Simulation summary

compound & system & theory & remark & W$_{adh}$ between the lower Mo slab and W$_2$N [J/m²] \\
\hline
bcc Mo(110) / 4 atomic planes of W2N (fcc metal with ordered N in half of its octahedral holes)(001) / bcc Mo(110) junction & listed from the bottom up, matched at 8:3:8 surface cells, strained by up to 2.6%, each crystal's close-packed rows turned from the last one's by 8° then 8° & DFT (PBEsol) & the same calculation in r2SCAN missed its lab check; an idealized interface; a layer is distorted or partly rebuilt; a lower structure may exist & 5.00 \\